First-principles data

Crystal, Symmetry, Case, Theory, Remark, Result
Cl, Cmce, +1.5% uniaxial strain along [100], DFT-LDA, doubtful: the cell may not be fully relaxed, orientationally averaged effective hole mass (harmonic average) 7.266 m_e
Ti6AlGa2N3, C2/c, -, DFT (PBEsol), -, electronic DOS in a window of about ±0.4 eV centered on the Fermi energy 0.457 states/eV per atom; polycrystalline shear modulus in the Voigt-Reuss-Hill approximation 104.8 GPa; modulus of elasticity (Hill average) 259.4 GPa; highest zone-center phonon frequency of the computed cell 629.5 cm-1; relative energy vs. the C2/m ordering with 67% heteroatomic pairs 0.021 meV/atom; νH 0.238